DFT results

derived from harmonic phonons (r2SCAN+U, with PBEsol+U's Born charges) predicts that Li2CrO3 (space group C2/m) has a volumetric specific heat at 298 K from r2SCAN+U harmonic phonons of 3.64 MJ/(m³·K).